We ran HSE06 on a neutral tantalum-on-silicon antisite (next to 1 Nb, 5 Si, 1 Ta and 3 W) in TaNbWSi6 (Fmm2, No. 42) (27-atom supercell, referenced to the pure elements) (remark: doubtful: it includes the strain energy of another functional's geometry) and found that its energy of formation is 1.91 eV.
We ran LDA on a neutral neptunium-on-aluminum antisite in NpAl2 (Fd-3m, No. 227) (24-atom supercell, Np-rich conditions) (remark: doubtful) and found that its energy of formation is 0.57 eV.